First-principles data

crystal  symmetry  theory  mean distance from the Ba site to its first shell of neighbours [Å]
Ba4Mg2Sb3As  Cm  DFT-r2SCAN  3.551